Cr5Al2CN2 in R-3m, spins alternating (11-20) planes; GGA-PBEsol; volume per atom: 10.4 Å³ per atom
Au2Co2TeO6 in C2/m; CHGNet 0.3.0 (machine-learned potential); volume per atom: 14.3 Å³ per atom